DFT results

Task: estimate the PBEsol result for PbSnSi6 (P-42m, #111).
Answer: wavenumber of the lowest-lying optical phonon at the Brillouin zone centre (negative if imaginary) 54.36 cm⁻¹

Q: What does PET-OMat-S (machine-learned potential) give for SbAl2PAs2 (Cm, #8)?
A: The wavenumber of the lowest-lying optical phonon at the Brillouin zone centre (negative if imaginary) is 65.80 cm⁻¹.

Q: What does vdW-DF give for MoN (P63mc)?
A: The wavenumber of the lowest-lying optical phonon at the Brillouin zone centre (negative if imaginary) is 88.09 cm⁻¹.

Task: estimate the rVV10 result for W3NbSe8 (P-6m2, #187) (+1% biaxial strain in the (0001) plane).
Answer: wavenumber of the lowest-lying optical phonon at the Brillouin zone centre (negative if imaginary) 13.71 cm⁻¹

Task: estimate the GFN1-xTB (tight binding) result for Ga2PAs (Pmn21).
Answer: wavenumber of the lowest-lying optical phonon at the Brillouin zone centre (negative if imaginary) 62.28 cm⁻¹

Task: estimate the PET-OMAD-S (machine-learned potential) result for VTi3Si2Ge2 (Pmmm, #47) (at 12 GPa).
Answer: wavenumber of the lowest-lying optical phonon at the Brillouin zone centre (negative if imaginary) 32.27 cm⁻¹

Task: estimate the SevenNet-0 (machine-learned potential) result for a nanosheet of GaInSSe (-1.5% biaxial strain in its plane).
Answer: wavenumber of the lowest-lying optical phonon at the Brillouin zone centre (negative if imaginary) 34.16 cm⁻¹

Task: estimate the CHGNet 0.3.0 (machine-learned potential) result for Zn3HgS4 (P-4m2, #115) (-1.2% biaxial strain in the (001) plane).
Answer: wavenumber of the lowest-lying optical phonon at the Brillouin zone centre (negative if imaginary) 20.35 cm⁻¹

Task: estimate the PBEsol result for SnO2 (P4_2/nmc, #137).
Answer: wavenumber of the lowest-lying optical phonon at the Brillouin zone centre (negative if imaginary) -30.46 cm⁻¹

Task: estimate the MACE-MPA-0 (machine-learned potential) result for ZnCdMgO3 (P3m1, #156) (+1% biaxial strain in the (0001) plane, other dimensions held).
Answer: wavenumber of the lowest-lying optical phonon at the Brillouin zone centre (negative if imaginary) 34.48 cm⁻¹

Task: estimate the MACE-MPA-0 (machine-learned potential) result for Au4GeSiSb4 (Amm2, #38).
Answer: wavenumber of the lowest-lying optical phonon at the Brillouin zone centre (negative if imaginary) 18.71 cm⁻¹

Task: estimate the PBE result for ZrMg4N4 (P-43m, #215) (+0.5% biaxial strain in the (001) plane).
Answer: wavenumber of the lowest-lying optical phonon at the Brillouin zone centre (negative if imaginary) 201.2 cm⁻¹ and mean electronic dielectric constant ε_∞ 5.860

Task: estimate the PBE+D3 result for Al3InP4 (P-43m) (-0.5% biaxial strain in the (001) plane).
Answer: wavenumber of the lowest-lying optical phonon at the Brillouin zone centre (negative if imaginary) 96.05 cm⁻¹

Task: estimate the PBE result for LiNaSe (F-43m, #216) (-2.25% biaxial strain in the (001) plane).
Answer: wavenumber of the lowest-lying optical phonon at the Brillouin zone centre (negative if imaginary) 196.5 cm⁻¹ and mean electronic dielectric constant ε_∞ 4.073

Q: What does vdW-DF-cx give for Sc3La (Fm-3m)?
A: The wavenumber of the lowest-lying optical phonon at the Brillouin zone centre (negative if imaginary) is 106.4 cm⁻¹.

Task: estimate the SevenNet-l3i5 (machine-learned potential) result for SnCdN2 (P3m1, #156).
Answer: wavenumber of the lowest-lying optical phonon at the Brillouin zone centre (negative if imaginary) 67.08 cm⁻¹

Task: estimate the PBE+D4 result for chalcopyrite AlAgSe2 (I-42d, #122) (-4.5% biaxial strain in the (100) plane).
Answer: wavenumber of the lowest-lying optical phonon at the Brillouin zone centre (negative if imaginary) -25.40 cm⁻¹

Task: estimate the r²SCAN+D3(BJ) result for Se (P3_121, #152) (remark: doubtful: it relaxed to a cell whose proportions differ from the given one's by over 8%).
Answer: wavenumber of the lowest-lying optical phonon at the Brillouin zone centre (negative if imaginary) 107.8 cm⁻¹

Q: What does MACE-MPA-0 (machine-learned potential) give for NiRuSi2 (P2_1, #4) (-1% uniaxial strain along [001])?
A: The wavenumber of the lowest-lying optical phonon at the Brillouin zone centre (negative if imaginary) is 106.3 cm⁻¹.

Task: estimate the MACE-MPA-0 (machine-learned potential) result for Cd5SeTe4 (R3m, #160).
Answer: wavenumber of the lowest-lying optical phonon at the Brillouin zone centre (negative if imaginary) 19.74 cm⁻¹

Q: What does SevenNet-l3i5 (machine-learned potential) give for TiHfNb3Ru5 (Pm)?
A: The wavenumber of the lowest-lying optical phonon at the Brillouin zone centre (negative if imaginary) is 15.08 cm⁻¹.

In experiments on Cs2GeCl6 (Fm-3m), the refractive index is 1.68 (I1_1, at 589 nm).
Task: estimate the PBE result for vacancy-ordered double perovskite Cs2GeCl6 (Fm-3m, #225).
Answer: wavenumber of the lowest-lying optical phonon at the Brillouin zone centre (negative if imaginary) 42.97 cm⁻¹, mean electronic dielectric constant ε_∞ 2.741, long-wavelength refractive index n_∞ averaged over polarisation directions 1.655 and birefringence n_∥ − n_⊥ relative to the optic axis 0.000

Task: estimate the MACE-MPA-0 (machine-learned potential) result for AlCuTi2 (Pmmm, #47).
Answer: wavenumber of the lowest-lying optical phonon at the Brillouin zone centre (negative if imaginary) 129.4 cm⁻¹

Task: estimate the Stillinger-Weber (force field) result for Hg3SSeTe (P3m1, #156) (on the lattice of Cd3SSeTe).
Answer: wavenumber of the lowest-lying optical phonon at the Brillouin zone centre (negative if imaginary) 35.54 cm⁻¹

Task: estimate the PBEsol result for a nanosheet of InSbS3.
Answer: wavenumber of the lowest-lying optical phonon at the Brillouin zone centre (negative if imaginary) 43.60 cm⁻¹

Q: What does PBE give for Sn2Ni3Sb2 (C2/m, #12)?
A: The wavenumber of the lowest-lying optical phonon at the Brillouin zone centre (negative if imaginary) is 84.70 cm⁻¹.

Task: estimate the LDA result for HfSSe (P3m1, #156) (+3% biaxial strain in the (0001) plane).
Answer: wavenumber of the lowest-lying optical phonon at the Brillouin zone centre (negative if imaginary) 107.0 cm⁻¹

Task: estimate the PBE result for Al2GaAs3 (I-4m2, #119) (+1% biaxial strain in the (001) plane).
Answer: wavenumber of the lowest-lying optical phonon at the Brillouin zone centre (negative if imaginary) 80.43 cm⁻¹

Q: What does PBE give for VSi (Cmmm, #65)?
A: The wavenumber of the lowest-lying optical phonon at the Brillouin zone centre (negative if imaginary) is -73.20 cm⁻¹.

Q: What does PET-MAD-S 1.6 (machine-learned potential) give for GaAl3O6 (Cm, #8)?
A: The wavenumber of the lowest-lying optical phonon at the Brillouin zone centre (negative if imaginary) is 159.9 cm⁻¹.

Q: What does r²SCAN give for GaCuS2 (P4/mmm, #123) (+3% uniaxial strain along [001])?
A: The wavenumber of the lowest-lying optical phonon at the Brillouin zone centre (negative if imaginary) is 14.26 cm⁻¹.

Task: estimate the PET-OMat-S (machine-learned potential) result for AlZr4N3 (P6_3/mmc, #194).
Answer: wavenumber of the lowest-lying optical phonon at the Brillouin zone centre (negative if imaginary) 46.74 cm⁻¹